Simulation summary

gas-phase oxidative addition NbHCp2 + N2H4 → NbH(NH2)2Cp2
functional: ωB97X-D3(BJ)
N-N distance (broken bond, in the product): 2.60 Å
N-N Mayer bond order (broken bond, in the product): 0.00
Nb-N distance (shorter new bond in the product): 2.05 Å
Nb-N Mayer bond order (shorter new bond in the product): 1.13
Nb-N distance (longer new bond in the product): 2.15 Å
Nb-N Mayer bond order (longer new bond in the product): 0.96